Calculations on the reaction [C4H9O3P]H* + Hf(OtBu)4 → [C4H9O3P]Hf(OtBu)3* + tBuOH (Hf(OtBu)4 = tetrakis(tert-butoxo)hafnium) at a full inhibitor layer of butylphosphonic acid (bound by BuPO3H2 + OH* → PC4H10O3* + H2O; 3.4 per nm²) on amorphous SiO2 with 4.1 OH per nm² (1.45 nm² cell) with rev-vdW-DF2//r²SCAN+rVV10 (remark: not checked against measurements; one patch of a glass that a learned potential made; the slab has a lower form; the top may be a constrained point on the way into the layer) yield a transition-state level, with the zero of energy at the separated reactants of -0.23 eV.
Calculations on the reaction Mo(cht)(CO)3 → Mo(cht)(CO)2* + CO* (Mo(cht)(CO)3 = tricarbonyl(cycloheptatriene)molybdenum) at a full inhibitor layer of 3-hexyne (bound by hexyne → C6H9* + ½ H2; 3.4 per nm²) on W(110) (clean surface) (1.48 nm² cell) with optB88-vdW//r²SCAN+rVV10 (remark: not checked against measurements; an unconfirmed saddle) yield a transition-state level, with the zero of energy at the separated reactants of 1.11 eV, an activation barrier from the adsorbed state of 1.85 eV and an E_TS(inhibited) − E_TS(uninhibited), each at its best site of 5.93 eV.
Calculations on the reaction [C2H3O2]* + HfCp2Cl2 → Cl* + [C2H3O2]Hf(C5H5)2Cl* (HfCp2Cl2 = dichlorobis(cyclopentadienyl)hafnium) at a full inhibitor layer of acetic acid (bound by AcOH → C2H3O2* + ½ H2; 7.6 per nm²) on Ru(0001) (clean surface) (1.57 nm² cell) with r²SCAN+rVV10 (remark: not checked against measurements; from a constrained structure, not a true saddle) yield a transition-state level, with the zero of energy at the separated reactants of 3.23 eV and an activation barrier from the adsorbed state of 3.70 eV.
Calculations on the reaction [C2H3O2]* + Mo(MeCp)(CO)2(NO) → [C2H3O2]Mo(MeCp)(CO)(NO)* + CO (Mo(MeCp)(CO)2(NO) = dicarbonyl(methylcyclopentadienyl)(nitrosyl)molybdenum) at a full inhibitor layer of acetic acid (bound by AcOH + NH2* → C2H3O2* + NH3; 4.3 per nm²), less one molecule per cell, on NH2/NH-terminated amorphous Si3N4 (4.3 NH2/nm², 4.3 NH/nm²) (1.16 nm² cell) with r²SCAN+rVV10 (remark: not checked against measurements; its edge-sharing tetrahedra may be unusually reactive; one patch of a glass that a learned potential made; the slab has a lower form) yield a transition-state level, with the zero of energy at the separated reactants of 0.81 eV, an activation barrier from the adsorbed state of 1.67 eV, an energy of the adsorbed products relative to the separated reactants of 0.47 eV and a ΔE_r for non-interacting reactants going to non-interacting products of 0.77 eV.